| Formula | Symmetry | Case | Method | Remark | Result |
|---|---|---|---|---|---|
| Sc5IrGa2 | I4/mmm | - | MACE-MPA-0 (machine-learned potential) | - | c44 30.51 GPa; Poisson's ratio (Hill) 0.361; polycrystalline P-wave velocity 4.545 km/s; transverse elastic wave velocity in the polycrystal 2.119 km/s; elastic Debye temperature θD 264.8 K |
| PbGeS2 | P4/mmm | - | DFT-PBEsol | - | c44 23.74 GPa; Poisson's ratio (Hill) 0.250; polycrystalline P-wave velocity 4.306 km/s; transverse elastic wave velocity in the polycrystal 2.487 km/s; elastic Debye temperature θD 290.2 K |
| TiTaNbCo | F-43m | - | hybrid DFT (HSE06) | doubtful: a missing or small moment may come from starting with too little spin, or none | c44 48.22 GPa |
| tetragonal Ti3Ni4 | I4/mmm | on the lattice of Ti3Pd4 | EAM (force field) | - | c44 41.35 GPa; Poisson's ratio (Hill) 0.365; polycrystalline P-wave velocity 4.226 km/s; transverse elastic wave velocity in the polycrystal 1.950 km/s; elastic Debye temperature θD 256.9 K |
| rhombohedral ordered Ca0.8Sr0.2Te | R-3m | - | PET-MAD-S 1.6 (machine-learned potential) | - | c44 30.08 GPa; Poisson's ratio (Hill) 0.242; polycrystalline P-wave velocity 4.058 km/s; transverse elastic wave velocity in the polycrystal 2.366 km/s; elastic Debye temperature θD 242.4 K |
| tetragonal Co4AgAl5 | P4/mmm | - | MACE-MPA-0 (machine-learned potential) | - | c44 83.80 GPa; Poisson's ratio (Hill) 0.295; polycrystalline P-wave velocity 6.429 km/s; transverse elastic wave velocity in the polycrystal 3.465 km/s; elastic Debye temperature θD 496.8 K |
| V8Al | Immm | - | SevenNet-0 (machine-learned potential) | - | c44 4.28 GPa; Poisson's ratio (Hill) 0.449 |
| rhombohedral Pt2Ga5 | R-3m | - | PET-OMAD-S (machine-learned potential) | - | c44 22.32 GPa; Poisson's ratio (Hill) 0.416; polycrystalline P-wave velocity 3.446 km/s; transverse elastic wave velocity in the polycrystal 1.310 km/s; elastic Debye temperature θD 169.8 K |
| tetragonal Cs3WO8 | I-42m | - | PET-OMat-S (machine-learned potential) | - | c44 7.92 GPa; Poisson's ratio (Hill) 0.303; polycrystalline P-wave velocity 2.752 km/s; transverse elastic wave velocity in the polycrystal 1.462 km/s; elastic Debye temperature θD 179.4 K |
| trigonal Co3AgCu2 | P3m1 | - | MACE-MPA-0 (machine-learned potential) | - | c44 49.51 GPa; Poisson's ratio (Hill) 0.312; polycrystalline P-wave velocity 4.993 km/s; transverse elastic wave velocity in the polycrystal 2.610 km/s; elastic Debye temperature θD 373.3 K |
| tetragonal Sc5As4S | I4/mmm | - | PET-OMat-S (machine-learned potential) | - | c44 39.63 GPa; Poisson's ratio (Hill) 0.245; polycrystalline P-wave velocity 5.857 km/s; transverse elastic wave velocity in the polycrystal 3.405 km/s; elastic Debye temperature θD 413.5 K |
| cubic ScAgCuAl | F-43m | - | DFT-PBEsol | - | c44 58.75 GPa; Poisson's ratio (Hill) 0.348; polycrystalline P-wave velocity 5.068 km/s; transverse elastic wave velocity in the polycrystal 2.448 km/s; elastic Debye temperature θD 325.7 K |
| NaAlW2O8 | P-3m1 | - | MACE-MPA-0 (machine-learned potential) | - | c44 8.63 GPa; Poisson's ratio (Hill) 0.320; polycrystalline P-wave velocity 3.885 km/s; transverse elastic wave velocity in the polycrystal 1.999 km/s; elastic Debye temperature θD 268.3 K |
| hexagonal NpI3 | P6_3/m | - | PET-OMat-S+D3(BJ) (machine-learned potential) | not the ground state | c44 27.28 GPa; Poisson's ratio (Hill) 0.286; polycrystalline P-wave velocity 2.551 km/s; transverse elastic wave velocity in the polycrystal 1.396 km/s; elastic Debye temperature θD 140.2 K |
| trigonal Cd3Hg3Se5Te | P3m1 | - | SG4 | - | c44 12.01 GPa; Poisson's ratio (Hill) 0.372; polycrystalline P-wave velocity 3.136 km/s; transverse elastic wave velocity in the polycrystal 1.417 km/s; elastic Debye temperature θD 153.8 K |
| tetragonal Hf2RhZn3 | P4mm | - | PET-MAD-S 1.6 (machine-learned potential) | - | c44 60.33 GPa; Poisson's ratio (Hill) 0.326; polycrystalline P-wave velocity 3.955 km/s; transverse elastic wave velocity in the polycrystal 2.009 km/s; elastic Debye temperature θD 263.9 K |